Simulation summary

Zn2Ti3O8 (P4332, cubic), Nb_Ti defect
functional: r2SCAN with HSE06 band edges
remark: further charges may be stable
ZPL for capture of a valence-band hole (initial charge state 0): 4.04 eV
Franck–Condon shift for hole capture at charge 0: 0.76 eV
⟨ħω⟩ (h⁺ capture, initial q = 0): 79 meV
lower limit of the Huang-Rhys parameter for hole capture at q = 0: 9.6
classical barrier height Eb for nonradiative h⁺ capture at q = 0: 3.52 eV
luminescence band maximum for radiative capture of a hole by the defect with charge 0: 3.27 eV

Ba3Al(BO3)3 (R-3), interstitial O, in the growth that favours it most
functional: r2SCAN with HSE06 band edges
energy of formation for net charge +1 with the electron chemical potential at the VBM: 1.56 eV
energy of formation for net charge 0 with the electron chemical potential at the VBM: 2.57 eV
energy of formation for net charge -1 with the electron chemical potential at the VBM: 4.89 eV
energy of formation for net charge -2 with the electron chemical potential at the VBM: 7.63 eV

SrIrIn5 (P4/mmm, tetragonal), (001) slab, terminated by SrIn over 2 In and, on the other side, terminated by 2 In over Ir
functional: r2SCAN
average surface energy: 0.68 J/m²
mean surface stress (fxx + fyy)/2 (tension positive): 1.3 N/m

CrRh2Se4 (C2/m), (001) surface, ending in half a plane of Se over half a plane of Cr, half a plane of Se and Rh
functional: r2SCAN
E_vac − EF: 5.12 eV

Mg3Si6P8 (P4332), S on P's site, site 24e at 0.11 0.14 0.38, in the growth that favours it most
functional: r2SCAN with HSE06 band edges
energy of formation for net charge +1 with the electron chemical potential at the VBM: -0.31 eV
energy of formation for net charge 0 with the electron chemical potential at the VBM: 1.97 eV
energy of formation for net charge -1 with the electron chemical potential at the VBM: 3.76 eV

CaGaO(BO3) (Ccc2), Ga on Ca's site
functional: r2SCAN with HSE06 band edges
transition level (1+/1−) above Ev: 4.16 eV
transition level (1+/1−) below Ec: 1.70 eV

Cd0.486Zn0.514Te (F-43m), random alloy
functional: r2SCAN+rVV10
mixing energy: 9.2 meV per atom
regular-solution coefficient of the mixing energy: 0.073 eV per shared site
mass per unit volume: 5.76 g cm⁻³
relative excess volume V^E/V_Vegard: -0.3 %

Sr3Zn2In4 (C2/m, monoclinic), (100) slab, terminated by half a layer of Sr over In
functional: r2SCAN
scalar surface stress ½ Tr f (positive if tensile): 0.1 N/m

Ag2SnTe2Se (Cmc21, orthorhombic), V_Ag defect
functional: r2SCAN+rVV10 with HSE06 band edges
acceptor level (0/1−) above Ev: 0.08 eV
acceptor level (0/1−) below Ec: 0.45 eV

X2-YSO, Zr_Y defect, 8f (0.14, 0.12, 0.84)
functional: r2SCAN with HSE06 band edges
N_unpaired (q = +1): 0.00
N_unpaired (q = 0): 1
N_unpaired (q = -1): 2

Tutton salt Cs2Mn(SO4)2·6H2O, (10-2) slab, terminated by H over H and H
functional: r2SCAN+U
E_surf: 0.21 J/m²

zinc-blende gallium(III) arsenide, Ga_As-Be_Ga associate
functional: HSE06
donor level (1+/0) above Ev: 0.09 eV
donor level (1+/0) below Ec: 1.26 eV
acceptor level (0/1−) above Ev: 0.32 eV
acceptor level (0/1−) below Ec: 1.02 eV
double acceptor level (1−/2−) above Ev: 1.18 eV
double acceptor level (1−/2−) below Ec: 0.17 eV